Calculated properties

According to HSE06+D3(BJ), a sheet of UB2O6 (C2/c) (2 layers) has a computed band-gap energy of 4.9 eV.

At the MACE-MPA-0 (machine-learned potential) level, LaYAgZn (F-43m, cubic) shows a B_0 of 51 GPa.

According to r2SCAN+rVV10, an atomically thin sheet of W2Mo3S10 (Cm, monoclinic) (1 layer thick) has an ionisation energy of 6.1 eV.

According to MACE-MPA-0 (machine-learned potential), a neutral Ta-on-As antisite (5-fold site) in TaAs2 (C2/m) (36-atom cell, As-rich) (remark: doubtful) has an E_form of 4.0 eV.